Pd in Cu at 600 K by DFT-r2SCAN => free energy of solute segregation to grain boundaries -0.188 eV, E_seg at the most stable site -0.374 eV, ΔV per solute atom 4.03 Å³
Hg0.6875Cd0.3125S0.75Se0.25/Hg0.625Zn0.25Mg0.125Se on CdS0.875Se0.125(001) by HSE06 + SOC => conduction band discontinuity ΔEc (positive if higher in Hg0.625Zn0.25Mg0.125Se) 0.210 eV, valence band discontinuity ΔEv (positive if higher in Hg0.6875Cd0.3125S0.75Se0.25) -0.230 eV, calculated energy gap of Hg0.6875Cd0.3125S0.75Se0.25 0.646 eV, calculated energy gap of Hg0.625Zn0.25Mg0.125Se 0.627 eV
rhombohedral Al2O3(0001)/orthorhombic SrCaGe(001) by r2SCAN+rVV10 with HSE06 band edges => valence band discontinuity ΔEv (positive if higher in Al2O3) -6.19 eV, conduction band discontinuity ΔEc (positive if higher in Al2O3) 1.14 eV
orthorhombic PbBr2(001)/β-YSF(0001) by r2SCAN+rVV10 with HSE06 band edges => valence band discontinuity ΔEv (positive if higher in PbBr2) -0.130 eV, conduction band discontinuity ΔEc (positive if higher in PbBr2) -0.151 eV
junction between Ge and In0.625Al0.25Ga0.125P, strained to Ge (110) by HSE06 + SOC (remark: this method failed a lab check: barrier for electrons) => conduction band discontinuity ΔEc (positive if higher in In0.625Al0.25Ga0.125P) 0.263 eV
M'-GdTaO4(001)/orthorhombic CaTiO3(010) by r2SCAN+rVV10 with HSE06 band edges (remark: 4f levels left out) => valence band discontinuity ΔEv (positive if higher in GdTaO4) -0.126 eV, conduction band discontinuity ΔEc (positive if higher in GdTaO4) 1.55 eV
tetragonal Ca4Sb2O(001) on a cubic Ge(111) substrate by r2SCAN+rVV10 => work of separation W_sep 1.04 J m-2, shortest distance across the interface 2.82 Å, dipole potential step across the interface -1.61 eV
lanthanum monosilicide in Cmcm, #63 by DFT-r2SCAN => ΔHf -0.81 eV atom⁻¹; vs experiment: LaSi (Pnma): formation enthalpy -130 kJ/mol, or -0.65 eV/atom (298 K)
α-Al(111) on a cubic CaF2(111) substrate by r2SCAN+rVV10 (remark: this method failed a lab check: work of separation) => work of separation W_sep 0.350 J m-2
body-centered tetragonal In(110) on a rhombohedral Al2O3(0001) substrate by r2SCAN+rVV10 (remark: this method failed a lab check: work of separation) => work of separation W_sep 0.727 J m-2
F-43m YPtSb(110) on R-3m Ca2PI(10-14) by r2SCAN+rVV10 => work of separation W_sep 0.820 J m-2, shortest distance across the interface 2.53 Å, dipole potential step across the interface 0.862 eV
α-Al(100) on a chalcopyrite CuAlTe2(103) substrate, coincidence cell 4 by r2SCAN+rVV10 (remark: this method failed a lab check: work of separation) => work of separation W_sep 0.966 J m-2
CsCl-type TmTl(110) on an orthorhombic TiSi(110) substrate by r2SCAN+rVV10 => work of separation W_sep 2.31 J m-2, shortest distance across the interface 2.68 Å, ΔΦ (TmTl relative to TiSi) -0.247 eV
Hf0.8Al0.2O1.16N0.5 deposited on GaN by r2SCAN with hybrid band edges (remark: a learned potential made the glass) => valence band discontinuity ΔEv (positive if higher in GaN) 0.170 eV
cubic La2O3(110)/tetragonal Si3Ge(112) [diamond structure (110)] by r2SCAN+rVV10 with HSE06 band edges => valence band discontinuity ΔEv (positive if higher in La2O3) -3.42 eV, conduction band discontinuity ΔEc (positive if higher in La2O3) 0.666 eV
bcc Na(110)/cubic SrF2(111) by r2SCAN+rVV10 with HSE06 band edges (remark: this method failed a lab check: a barrier's change between two metals on one substrate) => n-type Schottky barrier 1.36 eV, p-type Schottky barrier 7.71 eV